When H interstitial near the o-Hf₀.₅Zr₀.₅O₂(100)/a-SiO₂ interface (4.0 Å into the orthorhombic Hf0.5Zr0.5O2 from interface 2, bonded to 1 O at charge +1, bonded to 2 Hf + 1 Zr at charge -1) is calculated with HSE06 (remark: one site in one model; a metastable level; the H stays a proton, with its electrons on the stack's own atoms; this method missed its lab check), the vertical level above valence band of orthorhombic Hf0.5Zr0.5O2 (charge 0 to +1) is 3.82 eV, the relaxation energy after the vertical transition (charge 0 to +1) is 1.14 eV and the mass-weighted displacement ΔQ between the charge states (+1/0) is 2.7 amu^½ Å.